First-principles data

Formula & Symmetry & Method & Remark & Mixing enthalpy with respect to C2/c YTaO4 and C2/c YNbO4 [meV per atom] \\
\hline
Nb1 O8 Ta1 Y2 & #5 & optB86b-vdW & doubtful: it includes the strain energy of another functional's geometry & 0.304 \\